Simulation summary

SCAN+rVV10 predicts that a 2D sheet of Mo2Se4Te2Zr (remark: doubtful) has a work function of 4.90 eV. DFT (LDA) predicts that the PtRhScZn (110) surface (space group #216) (8.8 Å film) (remark: doubtful: it includes the strain energy of another functional's geometry) has a surface energy per unit area of 1.83 J m⁻². HISS predicts that the AgF8GaNi2 (100) surface (space group #65) (10.0 Å film) has a net spin moment of 0.33 μB/atom. DFT (PBEsol) predicts that Fe substituting for Co in SrCo2Ga3 (space group Cmcm) (1 in 8) (remark: doubtful: it relaxed to a cell whose proportions differ from the given one's by over 8%) has a ΔE_sub of 0.39 eV.